crystal  symmetry  system  method  remark  result
Ti3AlTbCa3O12  Pc  (010) surface plane  r2SCAN  4f levels left out  ionization energy 6.6 eV
cobalt manganese oxide (CoMn2O5)  Cc  -  r2SCAN+U  -  density 5.33 g/cm³; energy above competing phases 53 meV/atom